First-principles data

Q: What does r2SCAN give for a freestanding 0.85-nm-thick (110)-oriented thin film of Al₂Au (Fm3̄m) (thickness of 4 atomic planes)?
A: The density of states at the Fermi level is 0.401 states/(eV atom).